Computed values

VW2N3 (Cm)
functional: r2SCAN+D3(BJ)
density of electronic states g(E) within roughly 0.2 eV on either side of the Fermi level: 0.510 states/eV per atom

hexagonal Mo$_4$Al$_3$ (#191)
functional: PBEsol
density of electronic states g(E) within roughly 0.2 eV on either side of the Fermi level: 0.561 states/eV per atom
modulus of rigidity (Hill average): 104.2 GPa
aggregate Young's modulus Y (VRH): 267.4 GPa
stiffness matrix element C11: 344.4 GPa
stiffness matrix element C12: 130.0 GPa
stiffness matrix element C13: 114.8 GPa